Simulation summary

Formula  Symmetry  System  Method  Work function φ [eV]
Hf₅RhSb₂(1 0 1) surface  I4/mcm  slab thickness = 9.8 Å  HSE06  3.7